Simulation summary

DFT (r2SCAN) predicts that an O atom (bonded to 1 In and 2 Ga; 2.64 Å from the defect) at an O vacancy with one H 3.7 Å away (charge +1; as H on metal; the missing O was bonded to 3 In and 2 Zn; the metals nearest to the vacant site are Zn at 2.2 Å, In at 2.2 Å, In at 2.3 Å, In at 2.5 Å and Zn at 2.5 Å) in amorphous In-Ga-Zn-O (In:Ga:Zn = 2:1:3) (remark: such values missed their lab check; a learned potential made the glass) has a ¹⁷O quadrupolar coupling constant C_Q of 5.01 MHz and an electric field gradient asymmetry parameter of 0.39.
PBE0-D3(BJ) on r2SCAN+rVV10 geometries gives the reaction Si-O + H2S → Si-SH + H-O of one molecule with one Si-O bond in vitreous HfSiO4 (representative scissile bond of 1.62 Å, attacked Si center 4-fold coordinated by O, departing O 2-fold by Si with a bond angle of 138°) (remark: not checked against measurements; a learned potential made the glass; the search is unsure in glasses with a metal) an insertion energy of the intact molecule from the gas phase to a site beside the bond in the empty glass of -0.06 eV.
ωB97M-V/SMD//B3LYP-D4 predicts that the first intermediate in the aqueous oxidation of the Ge-Si bond of Ge(SiH3)2(OH)-SiH3 (a cluster model of SiGe) by H2O2 with HF (3 further explicit waters, etchant at 1 mol/L, its parts already together, multistep oxidation; at this point: with the bond whole) has a Ge–Si(leaving group) Wiberg bond index of 0.91, an IAO atomic charge at the Ge centre of 0.22 e and a leaving Si atom charge (IAO) of 0.61 e.
DD-PBE0 on HSE06 geometries predicts that the Sc–As complex (Sc_Ga–As_N) in GaN (gallium nitride) (charge +2, spin 1, about Cs symmetry, nucleus: Sc with 4 N at 2.04 to 2.26 Å, 1 As at 2.52 Å and 3 Ga at 2.73 Å, part of the defect, 2.52 Å from the atom with the most spin) (remark: transition-metal guests' couplings missed their lab check) has a scandium-45 isotropic hyperfine constant of -11.1 MHz and a ⁴⁵Sc dipolar hyperfine coupling constant T (A∥ = a_iso + 2T) of -0.78 MHz.
transition-state theory with Eckart tunneling on ωB97M-V//ωB97X-D3(BJ) gives the gas-phase protolysis MnCp2 + HBr → MnCpBr + CpH (remark: this method missed its lab check on rates; a ground state's spin is unsure) a base-10 logarithm of the limiting high-pressure rate constant k∞ in cm³ molecule⁻¹ s⁻¹ at 100 °C of -15.3, a base-10 logarithm of the limiting high-pressure rate constant k∞ in cm³ molecule⁻¹ s⁻¹ at 200 °C of -14.8, a base-10 logarithm of the limiting high-pressure rate constant k∞ in cm³ molecule⁻¹ s⁻¹ at 300 °C of -14.5 and a base-10 logarithm of the limiting high-pressure rate constant k∞ in cm³ molecule⁻¹ s⁻¹ at 400 °C of -14.2.
rev-vdW-DF2 gives the Ti5Si3(0001) slab with one In atom substituted at the Ti site 0.2 Å below its Si/Ti-terminated surface a perpendicular height of indium measured from the outermost atoms of the clean surface of 0.10 Å, an In displacement from the ideal lattice site of 0.36 Å, a distance between In and the closest Si atom of 2.74 Å, a distance between In and the closest Ti atom of 2.94 Å, an In Bader charge of -0.12 e and a maximum relaxation distance of any host atom of 0.31 Å.
HSE06-D3(BJ)//r2SCAN+rVV10 predicts that the etch step F(g) → F (on the site's own Si), with the surface's Si-Si parted (the first reaction of F• near the Si-Si dimer bond of (*Si)2(*SiF)SiF; biaxially strained by -2%) on F-terminated Si(100)-(2×1) (one F per dimer atom) (1.14 nm² surface cell) (remark: this method missed its lab check on barriers; a barrierless path may exist; another bond may react more easily; semilocal DFT tends to lower or remove radicals' barriers; the etchant has already bound at the start; the saddle covers only part of the step; the saddle may be that of another motion) has a backward barrier of 0.76 eV.
transition-state theory on r2SCAN+rVV10 gives the reaction Si-Si + HBr → Si-Br + H-Si of one molecule with one Si-Si bond in hydrogenated amorphous silicon, with 10% H (modelled as H12Si108) (at one 2.43 Å bond picked for a low transition state, with the attacked Si bonded to 4 Si, and the leaving Si to 4 Si at angles of 94°, 104° and 126° to the bond) (remark: not checked against measurements; a learned potential made the glass; some cells of the glass have a lower form; no tunnelling or back reaction) a reaction rate per bond at 400 °C in equilibrium with a gas reservoir at 1 bar (log10 of the value in s⁻¹) of 6.6 and a reaction rate per bond at 900 °C in equilibrium with a gas reservoir at 1 bar (log10 of the value in s⁻¹) of 6.5.
optB88-vdW//rev-vdW-DF2 gives the reaction Sc(acac)3* → Sc(CH3C(O)CHC(CH2)O)(acac)2* + H* on Sc/Si-terminated ScSi(010) (axes c < a < b) (acac: acetylacetonate) (remark: the same calculation in rev-vdW-DF2 missed its lab check) an Ea from the adsorbed reactant of 0.76 eV and a transition-state energy relative to the gas-phase reactant of -5.08 eV.
DFT-PBEsol predicts that Pca2₁ Hf0.5Zr0.5O2 ((011) thin film, in-plane biaxial strain 0%, one Hf16Zr16O64 quasirandom supercell, homogeneous ferroelectric switching along the Pbcm path in which O²⁻ penetrates the cation planes) (remark: the same calculation in r2SCAN+rVV10 missed its lab check; real films switch at far lower fields) has an intrinsic switching field from the maximum slope of the energy path, forward of 16.3 MV/cm and an ideal coercive field from the steepest point of the switching energy profile, backward of 16.4 MV/cm.
hybrid DFT (HSE06) predicts that substitutional Bi on the Ge site in Ge4Se3S (space group P-1, no. 2) (ordered alloy, Wyckoff 2i, site coordination 1 S + 2 Se, d_avg = 2.53 Å) (remark: this method missed its lab check) has a highest stable charge q of 1 e and a lowest stable charge state of -1 e.
ωB97M-V//ωB97X-D3(BJ) predicts that the gas-phase dissociative electron attachment e⁻ + Mo(CO)5(NMe3) → Mo(CO)4(NMe3)⁻ + CO (remark: not checked against measurements) has a 0 K thermochemical threshold energy of 0.44 eV.
rev-vdW-DF2 predicts that the reaction Ru(CH2CHCHCH2)(PhEt)(g) + 2 CH3OH(g) → Ru(s) + 6 C2H4(g) + 2 CO(g) (PhEt: ethylbenzene) (remark: this method missed its lab check, putting depositions too far uphill) has an electronic energy of reaction of 4.20 eV, a Gibbs reaction energy at 200 °C, all gases at 1 bar each of -0.22 eV, a Gibbs reaction energy at 300 °C, all gases at 1 bar each of -1.04 eV and a Gibbs reaction energy at 400 °C, all gases at 1 bar each of -1.85 eV.
B3LYP-D4/C-PCM predicts that the second transition state in the aqueous cleavage of the Si-Si bond of SiH(SiH3)F-SiH3 (a cluster model of silicon) by water (helped by H3PO4) (3 further explicit waters, etchant at 1 mol/L, associative path; at this point: Si-Si breaks) has a Si–Si(leaving group) distance of 3.385 Å and an imaginary frequency magnitude of 100 cm⁻¹.
HSE06 on r2SCAN geometries gives an O atom (bonded to 3 In and 1 Ga at 1.90 to 2.34 Å) in amorphous In-Ga-Zn-O (In:Ga:Zn = 2:3:1) (melt-quench model no. 3, without defects) (remark: such values missed their lab check; a learned potential made the glass) a ¹⁷O quadrupolar coupling constant C_Q of 2.64 MHz.
B3LYP-D4/C-PCM gives the second transition state in the aqueous cleavage of the Si-O bond of Si(OH)3-OSi(NH2)3 (a cluster model of silicon oxynitride) by acid hydrolysis with H3O⁺ (3 further explicit waters, etchant at 1 mol/L, associative path; at this point: Si-O breaks) a Si–O(leaving group) distance of 2.606 Å and an imaginary frequency magnitude of 111 cm⁻¹.
HSE06 ΔSCF on r2SCAN geometries gives an O atom (neighbours Ga at 1.88 Å (which has 4 O), In at 2.07 Å (5 O), In at 2.12 Å (5 O); 2.76 Å from the defect) at an O vacancy with one H 4.1 Å away (charge +1; as H on metal; the missing O was bonded to 2 Ga and 1 Zn; the metals nearest to the vacant site are Zn at 2.0 Å, Ga at 2.5 Å, Ga at 3.3 Å, In at 3.6 Å and In at 3.7 Å) in low-density a-InGaZnO4 model with ρ = 4.75 g·cm⁻³ (remark: not checked against measurements; a learned potential made the glass; includes a lasting rearrangement of the glass; without the cell's charged background, about 0.2 eV higher per unit of positive charge) an O 1s core-level binding energy shift relative to the O average in the defect-free film of 0.10 eV.
LAK on r2SCAN geometries predicts that an O atom (bonded to 3 In and 1 Zn; 2.90 Å from the defect) at an O vacancy holding one H (charge -1; as H on metal; the missing O was bonded to 2 In and 1 Ga; nearest metals Ga at 1.9 Å, In at 2.3 Å, In at 2.3 Å, In at 3.3 Å and In at 3.5 Å) in amorphous In-Ga-Zn-O (In:Ga:Zn = 3:2:1) (remark: such values missed their lab check; a learned potential made the glass; it may ionize in a larger cell; metals trap two of the electrons, and in HSE06 such forms are almost never as stable as charge +1) has a ¹⁷O quadrupolar coupling constant C_Q of -3.25 MHz.
harmonic transition-state theory on rev-vdW-DF2 predicts that the reaction CHF2* → CF2* + H* on Rh(100) (remark: this method missed its lab check on barriers) has a log10 of the rate constant of the forward reaction in s⁻¹ at 200 °C of 11.1, a log10 of the rate constant of the forward reaction in s⁻¹ at 300 °C of 11.3, a log10 of the rate constant of the forward reaction in s⁻¹ at 400 °C of 11.4 and a log10 of the site-normalized backward rate constant in s⁻¹ at unit coverages, 300 °C of 5.7.
r2SCAN-D4//ωB97X-D3(BJ) gives the gas-phase ion-pair formation e⁻ + IrCp(CO)(thf) → IrCp(thf)⁻ (as loosely held pieces) + CO⁺ + e⁻ (thf: tetrahydrofuran) (remark: not checked against measurements; a ground state's spin is unsure) a 0 K thermochemical threshold energy of 16.64 eV.
DFT (r2SCAN) predicts that a freestanding 1.24-nm-diameter nanowire oriented along the [0001] direction of Pd2Si (palladium silicide) (space group P-62m, no. 189) (modeled as a periodic Pd20Si10 cell of 30 atoms) has a density of states at the Fermi level of 0.260 states/(eV atom).
ωB97X-D3(BJ) predicts that the gas-phase reaction GaHF2 + H2 → GaH2F + HF has a r(Ga–F) of the reacting bond in the first reactant of 1.74 Å, a Mayer bond index for the Ga-F bond that reacts in the first reactant of 1.01, an atomic charge of Ga in the first reactant from Hirshfeld population analysis of 0.68 e, a H–H distance of the second reactant's reacting bond of 0.76 Å and a bond order (Mayer) of the second reactant's H-H bond involved in the reaction of 1.00.
HISS gives an oxygen–hafnium divacancy (V_O–V_Hf) in baddeleyite-type hafnium oxide (3-coordinate O site, mean O–Hf bond length 2.08 Å, spin-only moments 0 μB (charge 0) and 1 μB (charge -1), charge 0 in a higher-lying local minimum) (remark: a lower electronic state was found; one charge is never the lowest (negative U); the carrier changes its orbital on the way; one vibration describes it poorly; such barriers missed their lab check, and real ones can be far lower) an activation barrier for capture of an electron at charge 0, Marcus model of 0.00 eV.
DFT (r2SCAN) predicts that V_O + 2F near the interface of a-Al2O3 on bixbyite In2O3(001) (distance to interface 1: 2.4 Å, bixbyite In2O3 side) (remark: one site in one model; not checked against measurements) has a binding energy (positive if bound) relative to 2 separate atoms of interstitial F 7.2 Å into the bixbyite In2O3 (Fermi level at the VBM of bixbyite In2O3) of 3.88 eV.